DFT results

| Crystal | Symmetry | Method | Remark | Alloy formation enthalpy from the R3c parent compounds LiTaO3 and LiNbO3 [meV/atom] |
|---|---|---|---|---|
| ordered LiTa0.5Nb0.5O3 | No. 146 | LDA | doubtful: it includes the strain energy of another functional's geometry | 2.041 |
| ordered LiTa0.25Nb0.75O3 | No. 146 | LDA | doubtful: it includes the strain energy of another functional's geometry | 0.876 |